DFT results

baddeleyite-type HfO2, interstitial copper (Cu_i), minimum-energy configuration at every charge state; HSE06 (remark: the supercell may bias an open shell's anisotropy; not checked against measurements); ΔE_f (q = +2, E_F = E_VBM) at a hydrostatic volume change ΔV/V_0 = -1.5% 123 meV; ΔE_f (q = +2, E_F = E_VBM) at a hydrostatic volume change ΔV/V_0 = +1.5% -149 meV; change in defect formation energy at -2% biaxial strain in the (001) plane for charge state +2, with the Fermi level at the VBM 190 meV; change in defect formation energy at +2% biaxial strain in the (001) plane for charge state +2, with the Fermi level at the VBM -248 meV; strain-induced shift in formation energy for charge state q = +2 with E_F at the valence band maximum, uniaxial stress along [100], ε = -1% 28 meV; strain-induced shift in formation energy for charge state q = +2 with E_F at the valence band maximum, uniaxial stress along [100], ε = +1% -34 meV
beta-Ga2O3, interstitial hydrogen next to a germanium dopant on a gallium site (H_i–Ge_Ga), minimum-energy configuration at every charge state; HSE06 (remark: not checked against measurements); formation energy change ΔE_form of the defect in charge state 0 for a -1.5% hydrostatic change in cell volume 63 meV; formation energy change ΔE_form of the defect in charge state 0 for a +1.5% hydrostatic change in cell volume -59 meV; strain-induced shift in formation energy under -2% in-plane biaxial strain on (001), charge state q = 0 36 meV; strain-induced shift in formation energy under +2% in-plane biaxial strain on (001), charge state q = 0 -13 meV; ΔE_f (q = 0) at -1% strain under uniaxial stress along [100] 42 meV; ΔE_f (q = 0) at +1% strain under uniaxial stress along [100] -38 meV
wurtzite GaN (P63mc), Pd on Ga's site, in its lowest form at each charge; HSE06 (remark: not checked against measurements); ΔE_f (q = +1, E_F = E_VBM) at a hydrostatic volume change ΔV/V_0 = -1.5% 88 meV; ΔE_f (q = +1, E_F = E_VBM) at a hydrostatic volume change ΔV/V_0 = +1.5% -85 meV; change in defect formation energy at -2% biaxial strain in the (001) plane for charge state +1, with the Fermi level at the VBM 370 meV; change in defect formation energy at +2% biaxial strain in the (001) plane for charge state +1, with the Fermi level at the VBM -239 meV; change in defect formation energy at -1% strain under uniaxial stress along [100] for charge state +1, most favorable orientation, Fermi level at the VBM 97 meV; change in defect formation energy at +1% strain under uniaxial stress along [100] for charge state +1, most favorable orientation, Fermi level at the VBM -30 meV
4H-SiC (P63mc), interstitial F next to interstitial F, in its lowest form at each charge; HSE06 (remark: not checked against measurements); formation energy change ΔE_form of the defect in charge state 0 for a -1.5% hydrostatic change in cell volume 372 meV; formation energy change ΔE_form of the defect in charge state 0 for a +1.5% hydrostatic change in cell volume -360 meV; strain-induced shift in formation energy under -2% in-plane biaxial strain on (001), charge state q = 0 1074 meV; strain-induced shift in formation energy under +2% in-plane biaxial strain on (001), charge state q = 0 -1029 meV; strain-induced shift in formation energy for the lowest-energy defect orientation, uniaxial stress along [100], -1% strain, q = 0 84 meV; strain-induced shift in formation energy for the lowest-energy defect orientation, uniaxial stress along [100], +1% strain, q = 0 -274 meV
HfSiO4 (I41/amd), Sn on Hf's site, in its lowest form at each charge; HSE06 (remark: not checked against measurements); ΔE_f (q = -2, E_F = E_VBM) at a hydrostatic volume change ΔV/V_0 = -1.5% 408 meV; ΔE_f (q = -2, E_F = E_VBM) at a hydrostatic volume change ΔV/V_0 = +1.5% -411 meV; change in defect formation energy at -2% biaxial strain in the (001) plane for charge state -2, with the Fermi level at the VBM 710 meV; change in defect formation energy at +2% biaxial strain in the (001) plane for charge state -2, with the Fermi level at the VBM -698 meV; change in defect formation energy at -1% strain under uniaxial stress along [100] for charge state -2, most favorable orientation, Fermi level at the VBM 165 meV; change in defect formation energy at +1% strain under uniaxial stress along [100] for charge state -2, most favorable orientation, Fermi level at the VBM -168 meV
diamond cubic Si (Fd-3m), Ge on Si's site next to N on Si's site, in its lowest form at each charge; HSE06; ΔE_f (q = +1, E_F = E_VBM) at a hydrostatic volume change ΔV/V_0 = -1.5% -210 meV; ΔE_f (q = +1, E_F = E_VBM) at a hydrostatic volume change ΔV/V_0 = +1.5% 199 meV; formation energy shift for q = +1 at E_F = E_V under -2% in-plane biaxial strain on (001), energetically preferred orientation -274 meV; formation energy shift for q = +1 at E_F = E_V under +2% in-plane biaxial strain on (001), energetically preferred orientation 484 meV; change in defect formation energy at -1% strain under uniaxial stress along [110] for charge state +1, most favorable orientation, Fermi level at the VBM -16 meV; change in defect formation energy at +1% strain under uniaxial stress along [110] for charge state +1, most favorable orientation, Fermi level at the VBM 108 meV
α-quartz SiO2, aluminum dopant on a silicon site (Al_Si), minimum-energy configuration at every charge state; HSE06 (remark: the supercell may bias an open shell's anisotropy; not checked against measurements); formation energy change ΔE_form of the defect in charge state 0 for a -1.5% hydrostatic change in cell volume 28 meV; formation energy change ΔE_form of the defect in charge state 0 for a +1.5% hydrostatic change in cell volume -28 meV; strain-induced shift in formation energy under -2% in-plane biaxial strain on (001), charge state q = 0 75 meV; strain-induced shift in formation energy under +2% in-plane biaxial strain on (001), charge state q = 0 -76 meV; strain-induced shift in formation energy for the lowest-energy defect orientation, uniaxial stress along [100], -1% strain, q = 0 8 meV; strain-induced shift in formation energy for the lowest-energy defect orientation, uniaxial stress along [100], +1% strain, q = 0 -24 meV
cubic diamond (C), oxygen at a substitutional site next to arsenic at a substitutional site (O_C–As_C), minimum-energy configuration at every charge state; HSE06 (remark: the pair may not be bound); ΔE_f (q = +2, E_F = E_VBM) at a hydrostatic volume change ΔV/V_0 = -1.5% 585 meV; ΔE_f (q = +2, E_F = E_VBM) at a hydrostatic volume change ΔV/V_0 = +1.5% -572 meV; change in defect formation energy at -1% strain under uniaxial stress along [110] for charge state +2, most favorable orientation, Fermi level at the VBM 363 meV; change in defect formation energy at +1% strain under uniaxial stress along [110] for charge state +2, most favorable orientation, Fermi level at the VBM -340 meV
monoclinic InGaZnO4 (P2/m, No. 10), indium vacancy (V_In), ordered cations, ground-state configuration in each charge state; HSE06 (remark: the supercell may bias an open shell's anisotropy; not checked against measurements); ΔE_f (q = -2, E_F = E_VBM) at a hydrostatic volume change ΔV/V_0 = -1.5% 29 meV; ΔE_f (q = -2, E_F = E_VBM) at a hydrostatic volume change ΔV/V_0 = +1.5% -39 meV; change in defect formation energy at +2% biaxial strain in the (001) plane for charge state -2, with the Fermi level at the VBM -136 meV; strain-induced shift in formation energy for charge state q = -2 with E_F at the valence band maximum, uniaxial stress along [100], ε = -1% -15 meV; strain-induced shift in formation energy for charge state q = -2 with E_F at the valence band maximum, uniaxial stress along [100], ε = +1% 3 meV
AlN, cadmium dopant on an aluminum site (Cd_Al), minimum-energy configuration at every charge state; HSE06 (remark: not checked against measurements); ΔE_f (q = -1, E_F = E_VBM) at a hydrostatic volume change ΔV/V_0 = -1.5% 207 meV; ΔE_f (q = -1, E_F = E_VBM) at a hydrostatic volume change ΔV/V_0 = +1.5% -203 meV; change in defect formation energy at -2% biaxial strain in the (001) plane for charge state -1, with the Fermi level at the VBM 563 meV; change in defect formation energy at +2% biaxial strain in the (001) plane for charge state -1, with the Fermi level at the VBM -589 meV; change in defect formation energy at -1% strain under uniaxial stress along [100] for charge state -1, most favorable orientation, Fermi level at the VBM 105 meV; change in defect formation energy at +1% strain under uniaxial stress along [100] for charge state -1, most favorable orientation, Fermi level at the VBM -108 meV
zinc-blende ZnS (F-43m), P on S's site, in its lowest form at each charge; HSE06 (remark: not checked against measurements); formation energy change ΔE_form of the defect in charge state 0 for a -1.5% hydrostatic change in cell volume 24 meV; formation energy change ΔE_form of the defect in charge state 0 for a +1.5% hydrostatic change in cell volume -25 meV; E_f(ε) − E_f(0) for charge state q = 0, biaxial strain ε = -2% in the (001) plane, most favorable orientation -28 meV; E_f(ε) − E_f(0) for charge state q = 0, biaxial strain ε = +2% in the (001) plane, most favorable orientation -77 meV; strain-induced shift in formation energy for the lowest-energy defect orientation, uniaxial stress along [110], -1% strain, q = 0 -22 meV; strain-induced shift in formation energy for the lowest-energy defect orientation, uniaxial stress along [110], +1% strain, q = 0 -20 meV
zinc blende BN, boron vacancy next to a carbon dopant on a nitrogen site (V_B–C_N), minimum-energy configuration at every charge state; HSE06 (remark: not checked against measurements); formation energy change ΔE_form of the defect in charge state 0 for a -1.5% hydrostatic change in cell volume 88 meV; formation energy change ΔE_form of the defect in charge state 0 for a +1.5% hydrostatic change in cell volume -98 meV; E_f(ε) − E_f(0) for charge state q = 0, biaxial strain ε = -2% in the (001) plane, most favorable orientation 127 meV; E_f(ε) − E_f(0) for charge state q = 0, biaxial strain ε = +2% in the (001) plane, most favorable orientation -251 meV; strain-induced shift in formation energy for the lowest-energy defect orientation, uniaxial stress along [110], -1% strain, q = 0 7 meV; strain-induced shift in formation energy for the lowest-energy defect orientation, uniaxial stress along [110], +1% strain, q = 0 -85 meV
alpha-Al2O3 (R-3c), C on Al's site next to N on O's site, in its lowest form at each charge; HSE06 (remark: not checked against measurements); formation energy change ΔE_form of the defect in charge state 0 for a -1.5% hydrostatic change in cell volume 18 meV; formation energy change ΔE_form of the defect in charge state 0 for a +1.5% hydrostatic change in cell volume -28 meV; strain-induced shift in formation energy under -2% in-plane biaxial strain on (001), charge state q = 0 -258 meV; strain-induced shift in formation energy under +2% in-plane biaxial strain on (001), charge state q = 0 189 meV; strain-induced shift in formation energy for the lowest-energy defect orientation, uniaxial stress along [100], -1% strain, q = 0 -54 meV; strain-induced shift in formation energy for the lowest-energy defect orientation, uniaxial stress along [100], +1% strain, q = 0 20 meV
α-MoSi2, germanium dopant on a molybdenum site (Ge_Mo); PBEsol (remark: not checked against measurements); ΔE_f at a hydrostatic volume change ΔV/V_0 = -1.5% 163 meV; ΔE_f at a hydrostatic volume change ΔV/V_0 = +1.5% -170 meV; E_f(ε) − E_f(0) for biaxial strain ε = -2% in the (001) plane 374 meV; E_f(ε) − E_f(0) for biaxial strain ε = +2% in the (001) plane -554 meV; ΔE_f at -1% strain under uniaxial stress along [100] 68 meV; ΔE_f at +1% strain under uniaxial stress along [100] -100 meV
hexagonal La2O3 (P-3m1), Ge on La's site next to a vacancy of O, in its lowest form at each charge; HSE06 (remark: not checked against measurements); ΔE_f (q = +1, E_F = E_VBM) at a hydrostatic volume change ΔV/V_0 = -1.5% 7 meV; ΔE_f (q = +1, E_F = E_VBM) at a hydrostatic volume change ΔV/V_0 = +1.5% -31 meV; change in defect formation energy at -2% biaxial strain in the (001) plane for charge state +1, with the Fermi level at the VBM -428 meV; change in defect formation energy at +2% biaxial strain in the (001) plane for charge state +1, with the Fermi level at the VBM 296 meV; change in defect formation energy at -1% strain under uniaxial stress along [100] for charge state +1, most favorable orientation, Fermi level at the VBM -18 meV; change in defect formation energy at +1% strain under uniaxial stress along [100] for charge state +1, most favorable orientation, Fermi level at the VBM 29 meV
wurtzite ZnO (P63mc), Ru on Zn's site, in its lowest form at each charge; HSE06 (remark: not checked against measurements); ΔE_f (q = +2, E_F = E_VBM) at a hydrostatic volume change ΔV/V_0 = -1.5% 135 meV; ΔE_f (q = +2, E_F = E_VBM) at a hydrostatic volume change ΔV/V_0 = +1.5% -136 meV; change in defect formation energy at -2% biaxial strain in the (001) plane for charge state +2, with the Fermi level at the VBM 312 meV; change in defect formation energy at +2% biaxial strain in the (001) plane for charge state +2, with the Fermi level at the VBM -331 meV; change in defect formation energy at -1% strain under uniaxial stress along [100] for charge state +2, most favorable orientation, Fermi level at the VBM 78 meV; change in defect formation energy at +1% strain under uniaxial stress along [100] for charge state +2, most favorable orientation, Fermi level at the VBM -13 meV
CuAu-type InGaAs2, titanium dopant on a gallium site (Ti_Ga), ordered alloy, ground-state structure in each charge state; HSE06 (remark: not checked against measurements); formation energy change ΔE_form of the defect in charge state 0 for a -1.5% hydrostatic change in cell volume 31 meV; formation energy change ΔE_form of the defect in charge state 0 for a +1.5% hydrostatic change in cell volume -29 meV; strain-induced shift in formation energy under -2% in-plane biaxial strain on (001), charge state q = 0 103 meV; strain-induced shift in formation energy under +2% in-plane biaxial strain on (001), charge state q = 0 -107 meV; formation-energy shift for charge state 0 at -1% strain under uniaxial stress along [100] of the tetragonal cell 25 meV; formation-energy shift for charge state 0 at +1% strain under uniaxial stress along [100] of the tetragonal cell -27 meV
MgO, chromium dopant on a magnesium site (Cr_Mg), minimum-energy configuration at every charge state; HSE06 (remark: the supercell may bias an open shell's anisotropy; not checked against measurements); ΔE_f (q = +2, E_F = E_VBM) at a hydrostatic volume change ΔV/V_0 = -1.5% 13 meV; ΔE_f (q = +2, E_F = E_VBM) at a hydrostatic volume change ΔV/V_0 = +1.5% -13 meV; formation energy shift for q = +2 at E_F = E_V under -2% in-plane biaxial strain on (001), energetically preferred orientation 99 meV; formation energy shift for q = +2 at E_F = E_V under +2% in-plane biaxial strain on (001), energetically preferred orientation 12 meV; change in defect formation energy at -1% strain under uniaxial stress along [110] for charge state +2, most favorable orientation, Fermi level at the VBM 67 meV; change in defect formation energy at +1% strain under uniaxial stress along [110] for charge state +2, most favorable orientation, Fermi level at the VBM 83 meV
c-In2O3, nitrogen dopant on an oxygen site next to a fluorine dopant on an oxygen site (N_O–F_O), minimum-energy configuration at every charge state; HSE06 (remark: the pair may not be bound; not checked against measurements); ΔE_f (q = +2, E_F = E_VBM) at a hydrostatic volume change ΔV/V_0 = -1.5% 86 meV; ΔE_f (q = +2, E_F = E_VBM) at a hydrostatic volume change ΔV/V_0 = +1.5% -86 meV; formation energy shift for q = +2 at E_F = E_V under -2% in-plane biaxial strain on (001), energetically preferred orientation -73 meV; formation energy shift for q = +2 at E_F = E_V under +2% in-plane biaxial strain on (001), energetically preferred orientation -201 meV; change in defect formation energy at -1% strain under uniaxial stress along [110] for charge state +2, most favorable orientation, Fermi level at the VBM -42 meV; change in defect formation energy at +1% strain under uniaxial stress along [110] for charge state +2, most favorable orientation, Fermi level at the VBM -67 meV
rock salt TiC, carbon vacancy (V_C); PBEsol (remark: not checked against measurements); ΔE_f at a hydrostatic volume change ΔV/V_0 = -1.5% 12 meV; ΔE_f at a hydrostatic volume change ΔV/V_0 = +1.5% -20 meV; E_f(ε) − E_f(0) for biaxial strain ε = -2% in the (001) plane 9 meV; E_f(ε) − E_f(0) for biaxial strain ε = +2% in the (001) plane -50 meV; ΔE_f at -1% strain under uniaxial stress along [100] 5 meV; ΔE_f at +1% strain under uniaxial stress along [100] -8 meV
GaAs, interstitial hydrogen next to a copper dopant on a gallium site (H_i–Cu_Ga), minimum-energy configuration at every charge state; HSE06; ΔE_f (q = -1, E_F = E_VBM) at a hydrostatic volume change ΔV/V_0 = -1.5% 39 meV; ΔE_f (q = -1, E_F = E_VBM) at a hydrostatic volume change ΔV/V_0 = +1.5% -40 meV; formation energy shift for q = -1 at E_F = E_V under -2% in-plane biaxial strain on (001), energetically preferred orientation -39 meV; formation energy shift for q = -1 at E_F = E_V under +2% in-plane biaxial strain on (001), energetically preferred orientation -213 meV; change in defect formation energy at -1% strain under uniaxial stress along [110] for charge state -1, most favorable orientation, Fermi level at the VBM -45 meV; change in defect formation energy at +1% strain under uniaxial stress along [110] for charge state -1, most favorable orientation, Fermi level at the VBM -53 meV
zircon-type ZrSiO4, interstitial hydrogen next to an oxygen vacancy (H_i–V_O), minimum-energy configuration at every charge state; HSE06 (remark: the supercell may bias an open shell's anisotropy; not checked against measurements); ΔE_f (q = -2, E_F = E_VBM) at a hydrostatic volume change ΔV/V_0 = -1.5% 48 meV; ΔE_f (q = -2, E_F = E_VBM) at a hydrostatic volume change ΔV/V_0 = +1.5% -76 meV; change in defect formation energy at -2% biaxial strain in the (001) plane for charge state -2, with the Fermi level at the VBM -102 meV; change in defect formation energy at +2% biaxial strain in the (001) plane for charge state -2, with the Fermi level at the VBM -53 meV; change in defect formation energy at -1% strain under uniaxial stress along [100] for charge state -2, most favorable orientation, Fermi level at the VBM -59 meV; change in defect formation energy at +1% strain under uniaxial stress along [100] for charge state -2, most favorable orientation, Fermi level at the VBM -39 meV
β-Si3N4, oxygen dopant on a nitrogen site next to a carbon dopant on a silicon site (O_N–C_Si), minimum-energy configuration at every charge state; HSE06 (remark: the supercell may bias an open shell's anisotropy; not checked against measurements); formation energy change ΔE_form of the defect in charge state 0 for a -1.5% hydrostatic change in cell volume -138 meV; formation energy change ΔE_form of the defect in charge state 0 for a +1.5% hydrostatic change in cell volume 125 meV; strain-induced shift in formation energy under -2% in-plane biaxial strain on (001), charge state q = 0 -89 meV; strain-induced shift in formation energy under +2% in-plane biaxial strain on (001), charge state q = 0 -26 meV; strain-induced shift in formation energy for the lowest-energy defect orientation, uniaxial stress along [100], -1% strain, q = 0 -113 meV; strain-induced shift in formation energy for the lowest-energy defect orientation, uniaxial stress along [100], +1% strain, q = 0 -79 meV
monoclinic ZrO2 (P21/c), Rh on Zr's site, in its lowest form at each charge; HSE06 (remark: not checked against measurements); ΔE_f (q = -3, E_F = E_VBM) at a hydrostatic volume change ΔV/V_0 = -1.5% 133 meV; ΔE_f (q = -3, E_F = E_VBM) at a hydrostatic volume change ΔV/V_0 = +1.5% -111 meV; change in defect formation energy at -2% biaxial strain in the (001) plane for charge state -3, with the Fermi level at the VBM 726 meV; change in defect formation energy at +2% biaxial strain in the (001) plane for charge state -3, with the Fermi level at the VBM -520 meV; strain-induced shift in formation energy for charge state q = -3 with E_F at the valence band maximum, uniaxial stress along [100], ε = -1% 128 meV; strain-induced shift in formation energy for charge state q = -3 with E_F at the valence band maximum, uniaxial stress along [100], ε = +1% -139 meV